1. AB-type thermal ALD process for Ir on Ir(100) (A = Ir(C<sub>2</sub>H<sub>4</sub>)<sub>2</sub>(acac), B = N<sub>2</sub>H<sub>4</sub>), doses: 10 Pa for 2 s then 100 Pa for 10 s, with 5 s purges, acac: acetylacetonate: a mean-field microkinetic model on rev-vdW-DF2 (worse than guessing on published processes) (remark: this model missed its lab check; the precursor already loosens a ligand as it lands; the model has no sink for the precursor's carbon, so any that stays limits growth; no sign that the precursor is stable; saturation is unsure, as dense layers rebuild the surface; rests on which adsorbates are assumed to crowd each other; the precursor may go on decomposing, so the real window may end far lower; the film may be impure) highest temperature of the ALD window (scanned from 50 to 400 °C) 400 °C
2. thermal NiCp2/HI/H<sub>2</sub> ALD of Ni on Ni(111), doses: 10 Pa for 2 s then 100 Pa for 10 s then 100 Pa for 10 s, with 5 s purges: a mean-field microkinetic model on optB88-vdW//rev-vdW-DF2 (worse than guessing on published processes) (remark: this model missed its lab check; the model has no sink for the precursor's carbon, so any that stays limits growth; no sign that the precursor is stable) highest temperature of the ALD window (scanned from 50 to 400 °C) 300 °C
3. Ru growth on Ru(10-11) by thermal ALD with sequential pulses of Ru(η6-ethylbenzene)(η4-1,3-cyclohexadiene) and O<sub>2</sub>, doses: 10 Pa for 2 s then 100 Pa for 10 s, with 5 s purges, PhEt: ethylbenzene, chd: 1,3-cyclohexadiene: a mean-field microkinetic model on optB88-vdW//rev-vdW-DF2 (worse than guessing on published processes) (remark: this model missed its lab check; the model has no sink for the precursor's carbon, so any that stays limits growth; no sign that the precursor is stable; saturation is unsure, as dense layers rebuild the surface) highest temperature of the ALD window (scanned from 50 to 400 °C) 400 °C
4. MoCp(CO)2(NO)/O<sub>2</sub>/H<sub>2</sub> thermal ALD process for Mo on Mo(111), doses: 10 Pa for 2 s then 100 Pa for 10 s then 100 Pa for 10 s, with 5 s purges: a mean-field microkinetic model on r2SCAN+rVV10//rev-vdW-DF2 (worse than guessing on published processes) (remark: this model missed its lab check; the precursor already loosens a ligand as it lands; the model has no sink for the precursor's carbon, so any that stays limits growth; no sign that the precursor is stable; saturation is unsure, as dense layers rebuild the surface) highest temperature of the ALD window (scanned from 50 to 400 °C) 400 °C